Computed values

DD-RSH-CAM predicts that Ti_i in CaF2 [#225] (remark: a lower state may be missing; the guest may have taken a host atom's site; this method missed its lab check on levels) has a zero-phonon energy for hole capture at a centre of charge +2 of 6.75 eV, an E_rel (h⁺ capture at q = +2) of 2.62 eV, an emission maximum assuming radiative hole capture by a center of charge +2 of 4.13 eV and an emission bandwidth at 300 K for hole capture by a center of charge +2 of 1.01 eV. r²SCAN with HSE06 band edges gives As_N in N2OSi2 [#36] a zero-phonon energy for hole capture at a centre of charge -2 of 5.10 eV, an E_rel (h⁺ capture at q = -2) of 2.20 eV and an emission bandwidth at 300 K for hole capture by a center of charge -2 of 0.85 eV.